Calculated properties

At the DFT (r2SCAN) level, an In atom (bonded to 5 O at 2.06 to 2.18 Å) in amorphous In-Ga-O with In:Ga = 3:1 (quenched structure 8, no defects) (remark: such values missed their lab check, which had only other elements; a learned potential made the glass) shows a ¹¹⁵In C_Q of 262 MHz and a η (EFG) of 0.60.

According to LAK on r2SCAN geometries, an In atom (bonded to 6 O; 3.89 Å from the defect) at an O vacancy (charge +2; the missing O was bonded to 4 In; nearest metals In at 1.8 Å, In at 2.3 Å, In at 2.5 Å, In at 2.8 Å and Ga at 3.5 Å) in amorphous In-Ga oxide (In:Ga = 2:1) (remark: such values missed their lab check, which had only other elements; a learned potential made the glass; includes a lasting rearrangement of the glass) has a ¹¹⁵In C_Q of 187 MHz.